Simulation summary

* tetragonal CaScSe$_2$ in No. 129, (100) surface plane, slab thickness = 7.9 Å: r2SCAN meta-GGA workfunction 2.71 eV